Computed values

Formula	System	Method	Average bond distance between Ge and the ligand's phenolic O [Å]	⟨r(Ge–N_ring)⟩ [Å]	Average Ge–O distance to the hydroxo ligands [Å]	Number of H-bonds donated to outer-shell waters	n_HB accepted from outer-shell waters
aqueous-phase [Ge(C9H6NO)(OH)3]	trigonal bipyramidal, singlet, ligand bound by 1 phenolic O and 1 ring N; ligand, in any protonation state: 8-hydroxyquinolinate	B3LYP-D4/C-PCM with 12 explicit outer waters	1.864	2.083	1.813	3	4